Calculated properties

Task: estimate the HISS result for a Re-for-Al substitution (Re_Al) in aluminium nitride (net spin 0 μB at charge 0 and 1 μB at charge -1, in a metastable form at charge -1) (remark: such values missed their lab check).
Answer: E_rel (q = 0, from the q = -1 geometry) 0.83 eV, Huang–Rhys factor for lattice relaxation after the charge-state change -1 → 0, evaluated in charge state 0 14, effective harmonic phonon energy of the q = 0 potential energy curve in the 0/-1 configuration coordinate diagram 51 meV, E_rel (q = -1, from the q = 0 geometry) 0.76 eV, Huang–Rhys factor for lattice relaxation after the charge-state change 0 → -1, evaluated in charge state -1 14 and effective harmonic phonon energy of the q = -1 potential energy curve in the 0/-1 configuration coordinate diagram 46 meV